First-principles data

formula	case	theory	remark	k_B T² d ln k_des/dT for molecular desorption at 250 °C [eV]	log10 of the pre-exponential for desorption of the adsorbed molecule without reaction, in s⁻¹, at 250 °C	log10 k_des (k_des in s⁻¹) for desorption of the intact molecule at 150 °C	log10 k_des (k_des in s⁻¹) for desorption of the intact molecule at 250 °C	log10 k_des (k_des in s⁻¹) for desorption of the intact molecule at 350 °C	log10 k_des (k_des in s⁻¹) for desorption of the intact molecule at 450 °C
amorphous HfO₂ slab terminated by 6.7 F per nm²	HfCl4 adsorbed, 1.19 nm² cell	transition-state theory on r²SCAN+rVV10	not checked against measurements; includes a rearrangement of the surface; one patch of a glass that a learned potential made; the slab has a lower form	1.84	17.6	-4.3	-0.1	2.7	4.7